Calculated properties

Within r2SCAN, the Zr-C pair (Zr on Cu's site and interstitial C) in Cu (space group Fm-3m) (108-site supercell, 4.10 Å apart, sharing 1 host neighbour, C beside 6 Cu) is found to have a relaxation volume change ΔV_rel on pairing of 0.4 Å³, a maximum host-atom displacement of 0.17 Å, a net Bader charge of zirconium of 1.50 e, a d_min(Zr-Cu) of 2.61 Å, a displacement of Zr from the ideal lattice site of 0.03 Å and a net Bader charge of carbon of -0.94 e.
Within r2SCAN, the Mo_Al-O_i pair in Al (space group Fm-3m) (108-site cell, 2.19 Å separation, no common host neighbours, O with 3 Al neighbours) is found to have a relaxation volume change ΔV_rel on pairing of 3.0 Å³, a maximum host-atom displacement of 0.14 Å, a net Bader charge of molybdenum of -1.97 e, a d_min(Mo-Al) of 2.64 Å, a displacement of Mo from the ideal lattice site of 0.25 Å and a net Bader charge of oxygen of -1.75 e.